1. reaction Ru(cymene)(chd)* → Ru(cymene)* + chd* on Ru(10-15) precovered with 5.9 NH per nm², 1.69 nm² cell, chd: 1,3-cyclohexadiene, cymene: p-cymene: harmonic transition-state theory on r2SCAN+rVV10//rev-vdW-DF2 (remark: the same calculation in rev-vdW-DF2 missed its lab check on clean surfaces' barriers; the layer rearranges into a higher form than its reference, and a lower one may exist; the search may have missed a lower arrangement of the layer; may be too fast, as any rise to the separated fragments isn't counted) log10(sr) at 300 °C, with sr the reactive sticking coefficient without blocking by the layer 0.0
2. N2H4* → 2 NH2* on F-precovered Mo(321) (10.8 F/nm²), 1.11 nm² surface supercell: harmonic transition-state theory on rev-vdW-DF2 (remark: this method missed its lab check on clean surfaces' barriers; any barrier to entering the layer is left out) log10(sr) at 300 °C, with sr the reactive sticking coefficient without blocking by the layer 0.0
3. the reaction Ir(EtCp)(chd)* → Ir(cyclo[CH2CHCHCHCHCH])(EtCp)* + H* on Ir(211) precovered with 7.7 O per nm², 1.82 nm² cell, chd: 1,3-cyclohexadiene: harmonic transition-state theory on RPBE//rev-vdW-DF2 (remark: a lower path may have been missed; may be too fast, as any rise to the separated fragments isn't counted) log10(sr) at 300 °C, with sr the reactive sticking coefficient without blocking by the layer -29.0